Computed values

PBEsol predicts that SnGeO4 (Pnc2) (+1.5% biaxial strain in the (001) plane) has a volume per atom of 11 Å³ per atom.

PBE+D3 predicts that B2PN (P-4m2) (-2.4% equibiaxial strain in (001)) has a volume per atom of 8 Å³ per atom.